Simulation summary

Q: What does r2SCAN give for Cl solute at the (11-24)[1-100] symmetrical tilt grain boundary in hcp Ru (substituting on the most compressed Ru site, one solute atom per 0.65 nm²) (remark: this method missed its lab check)?
A: The segregation energy from a substitutional site in bulk Ru (negative if bound) is -0.58 eV.

Task: estimate the PBEsol on HSE06 geometries result for an aluminum–magnesium defect pair (AlTi–MgTi) in rutile TiO2 (#136) (charge 0, spin 1/2, about C1 symmetry, nucleus: Al with 6 O at 1.77 to 2.04 Å, part of the defect, 2.04 Å from the atom with the most spin) (remark: a lower, rearranged state exists).
Answer: quadrupole coupling eQVzz/h of ²⁷Al 5.46 MHz and net spin on the atom (in its Voronoi cell) -0.003 electrons

Task: estimate the HSE06 on r²SCAN geometries result for the recoil ejection of O from the surface of initially bare Ge(100), with buckled dimers (p(2×2)), then modified (added O: 3.1 per nm²) (kick along the outward normal to the O atom, which has 2 O-Ge bonds to the surface and lies 0.13 Å below the highest atom, 1.28 nm² cell at 0 K) (remark: the same calculation in r2SCAN missed its lab check on differences between elements' cohesive energies).
Answer: frozen-atom removal energy (to take neutral O far away with every atom frozen) 6.66 eV

Q: What does r²SCAN-D4//ωB97X-D3(BJ) give for the gas-phase dissociative ionization e⁻ + BMe2Ph → BMePh⁺ + CH3 + 2 e⁻ (remark: not checked against measurements)?
A: The thermochemical threshold energy at 0 K is 9.87 eV.

Q: What does r²SCAN molecular dynamics give for the recoil ejection of Sr from the surface of bare tetragonal SrTiO3(001), TiO2-ended (kick along the outward normal to the Sr atom, which has 12 Sr-O bonds to the surface and lies 1.85 Å below the highest atom, 1.21 nm² cell at 0 K) (remark: not checked against measurements)?
A: The outward kinetic energy left to the Sr once it has escaped (estimated after a recoil of 21.69 eV) is 0.60 eV, the outward kinetic energy left to the Sr once it has escaped (estimated after a recoil of 22.88 eV) is 1.70 eV and the outward kinetic energy left to the Sr once it has escaped (estimated after a recoil of 24.4 eV) is 3.43 eV.

Task: estimate the TASK on r²SCAN+rVV10 geometries result for an MFM capacitor at V = 0 (film: Pca21 HfO2 (001), both electrodes: TaN (111) with Ta termination) (8 cation planes thick, rock-salt TaN strained to fit the film, abrupt single-domain model, polarization counted from cubic fluorite) (remark: the same calculation in r2SCAN+rVV10 missed its lab check; an electrode reconstructed; includes any change in the interface's bonding).
Answer: change in the electron barrier on polarization switching (pointing away from the electrode minus toward it) -0.92 eV

Task: estimate the r²SCAN+rVV10 on r²SCAN geometries result for an extra Ru atom in amorphous As2Se3 (charge -1, Fermi level at mid-gap, mean over cells' lowest sites) (remark: not checked against measurements; a learned potential made the glass; the guest binds to a flaw of the glass in some cells).
Answer: solution energy (against bulk Ru) -0.28 eV and solution energy (against a free Ru atom) -6.95 eV

Task: estimate the rev-vdW-DF2 result for a bilayer of GaSe-type GaInS2 (S-Ga-In-S from the bottom) on SnSe2 sliding from AbC AbbA to AbC BccB stacking (sites lettered from the bottom, anions in capitals, strained to a common lattice) (remark: not checked against measurements; sensitive to the choice of valence shells).
Answer: interlayer binding energy (in AbC AbbA stacking) 16.63 meV/Å², sliding barrier (out of AbC AbbA stacking) 20.54 meV per unit cell, sliding barrier per area (out of AbC AbbA stacking) 1.657 meV/Å², sliding barrier (out of AbC BccB stacking) 12.97 meV per unit cell and peak interlayer shear stress (out of AbC AbbA stacking) 361 MPa